Compound & Space group & Method & Result \\
\hline
Rb$_2$Pd$_4$U$_6$S$_{17}$ & P4/mnc & r2SCAN & nearest neighbours (Pd–S) 2.35 Å; nearest neighbours (U–S) 2.69 Å; nearest neighbours (Rb–S) 3.33 Å \\
LaMnC & P4/nmm & r²SCAN+rVV10 & states at the Fermi level per eV per atom of its element (La 5d) 0.93; states at the Fermi level per eV per atom of its element (La 4f) 0.10; states at the Fermi level per eV per atom of its element (Mn 3d) 0.66; states at the Fermi level per eV per atom of its element (C 2p) 0.10 \\
Y$_8$CoAu$_2$ & C2/m & r2SCAN & elastic constant (C44) 32.2 GPa; elastic constant (C55) 16.9 GPa; elastic constant (C66) 32.9 GPa; elastic constant (C15) -1.0 GPa; elastic constant (C25) 0.2 GPa; elastic constant (C35) -6.9 GPa \\
Ti$_4$CoZn & P4/mmm & r2SCAN & wavelength (dip in reflectance) 390 nm; reflectance (dip in reflectance) 47 % \\